Simulation summary

compound  symmetry  system  theory  largest N–ligand distance in the first coordination shell [Å]  volume change [%]
Si3N  Cmmm  at a pressure of 3 GPa  r2SCAN+rVV10  1.117  -25.34